First-principles data

Bi at the Σ5 (001) twist grain boundary in fcc Cu, substituting for Cu 1.1 Å from the boundary plane, one solute atom per 0.64 nm²
functional: DFT-r2SCAN
remark: this method missed its lab check
segregation energy ΔE_seg from a bulk Cu substitutional site (negative if bound): -0.93 eV